Simulation summary

PBEsol on r²SCAN geometries gives 1/2[1-11](110) slip in Nb (Im-3m) (remark: not checked against measurements) a γ$_{us}$ (normal relaxation only) of 706 mJ/m².
DFT (r2SCAN) predicts that 1/2[1-10](110) slip in TiC (Fm-3m) (under 2% tensile biaxial strain in the plane) (remark: not checked against measurements) has a γ$_{us}$ (normal relaxation only) of 2178 mJ/m², a fraction of the full slip at which the generalized stacking fault energy peaks, relaxed only along the normal of 0.5 and a theoretical shear strength from the maximum slope of the γ-surface slip path, with relaxation only perpendicular to the slip plane of 23.73 GPa.
DFT (r2SCAN) gives 1/2[1-10](110) slip in GaP (F-43m) (remark: not checked against measurements) an unstable stacking fault energy γ$_{usf}$ with in-plane relaxation also allowed of 1706 mJ/m² and a normalized displacement at the GSFE curve maximum, with sideways relaxation also allowed of 0.5.
LDA on r²SCAN geometries gives 1/3[-12-10](10-10) slip in GaN (P6$_{3}$mc) (between atomic planes 1.82 Å apart, under 2% tensile biaxial strain in the plane) (remark: not checked against measurements) a γ$_{us}$ (normal relaxation only) of 2636 mJ/m².
PBEsol on r²SCAN geometries gives 1/2[1-10](111) slip in Si (Fd-3m) (in the shuffle set, under 2% compressive biaxial strain in the plane) (remark: not checked against measurements) an unstable stacking fault energy γ$_{usf}$ with in-plane relaxation also allowed of 1273 mJ/m².
LDA on r²SCAN geometries predicts that 1/3[-1-123](11-22) slip in Re (P6$_{3}$/mmc) (remark: not checked against measurements) has an unstable stacking fault energy γ$_{usf}$ with in-plane relaxation also allowed of 2305 mJ/m².
DFT (r2SCAN) gives 1/6[11-2](111) slip in BN (F-43m) (in the glide set, under 3% compressive strain along the plane's normal, counting the work against that constant stress) (remark: not checked against measurements) a γ$_{us}$ (normal relaxation only) of 3812 mJ/m², a fraction of the full slip at which the generalized stacking fault energy peaks, relaxed only along the normal of 0.5, a theoretical shear strength from the maximum slope of the γ-surface slip path, with relaxation only perpendicular to the slip plane of 83.39 GPa and a generalized stacking fault energy (GSFE) at the end of the slip path, relaxed only normal to the fault plane of 341 mJ/m².
HSE06 on r²SCAN geometries predicts that slip by 1/2[1-10] on (111) in InP (F-43m) (in the shuffle set, under 3% tensile strain along the plane's normal, counting the work against that constant stress) (remark: not checked against measurements; the cell has little or no gap) has a γ$_{us}$ (normal relaxation only) of 1069 mJ/m².
RPBE on r²SCAN geometries predicts that slip along [100] on the (011) plane of WSi$_{2}$ (I4/mmm) (between atomic planes 0.96 Å apart, under 3% compressive strain along the plane's normal, counting the work against that constant stress) (remark: not checked against measurements) has a γ$_{us}$ (normal relaxation only) of 2451 mJ/m².
RPBE on r²SCAN geometries predicts that 1/2[11-1](112) slip in ZnCu (Pm-3m) (remark: not checked against measurements) has a γ$_{us}$ (normal relaxation only) of 366 mJ/m² and a generalized stacking fault energy (GSFE) at the end of the slip path, relaxed only normal to the fault plane of 111 mJ/m².
LDA on r²SCAN geometries gives 1/2[1-10](111) slip in SiC (F-43m) (in the glide set) (remark: not checked against measurements) a γ$_{us}$ (normal relaxation only) of 9104 mJ/m².
RPBE on r²SCAN geometries predicts that 1/2[1-10](111) slip in ScAl$_{3}$ (Pm-3m) (between atomic planes 2.36 Å apart) (remark: not checked against measurements) has an unstable stacking fault energy γ$_{usf}$ with in-plane relaxation also allowed of 593 mJ/m².
LDA on r²SCAN geometries gives slip along [001] on the (110) plane of AlNi (Pm-3m) (under 3% tensile strain along the plane's normal, counting the work against that constant stress) (remark: not checked against measurements) a γ$_{us}$ (normal relaxation only) of 996 mJ/m².
HSE06 on r²SCAN geometries gives 1/6[11-2](111) slip in AlSb (F-43m) (in the glide set, under 3% tensile strain along the plane's normal, counting the work against that constant stress) (remark: not checked against measurements) a γ$_{us}$ (normal relaxation only) of 1059 mJ/m² and a generalized stacking fault energy (GSFE) at the end of the slip path, relaxed only normal to the fault plane of 23.7 mJ/m².
LDA on r²SCAN geometries gives 1/6[11-2](111) slip in Al (Fm-3m) (beside an intrinsic fault, as in twinning) (remark: not checked against measurements) a γ$_{us}$ (normal relaxation only, referenced to perfect crystal) of 225 mJ/m² and a total fault energy after complete slip with respect to the perfect lattice (normal relaxation only) of 124 mJ/m².
HSE06 on r²SCAN geometries predicts that slip by 1/3[-12-10] on (10-10) in InN (P63mc) (between atomic planes 2.05 Å apart, with 2×10²⁰ free holes per cm³) (remark: not checked against measurements; the cell has little or no gap) has a γ$_{us}$ (normal relaxation only) of 1636 mJ/m².